| Compound | Symmetry | Functional | Remark | V/N [Å^3/atom] |
|---|---|---|---|---|
| Ge4BiSb3Te10 | Pm, monoclinic | DFT (r2SCAN) | doubtful: the k-mesh, or the interpolation on it, may be too coarse | 32.5 |